compound  case  method  remark  molecular adsorption energy (negative if bound) [eV]
methylated a-SiO2 representing SiOCH, with surface densities of 2.8 nm⁻² for Si-CH3 and 1.4 nm⁻² for OH  RuO4 adsorbed on a full inhibitor layer of bis(dimethylamino)dimethylsilane (bound by SiMe2(NMe2)2 + H* → SiC4H12N* + C2H7N; 0.7 per nm²), in-plane cell area 1.45 nm²  rev-vdW-DF2//r2SCAN+rVV10  not checked against measurements; one patch of a glass that a learned potential made; the slab may have a lower form  -0.40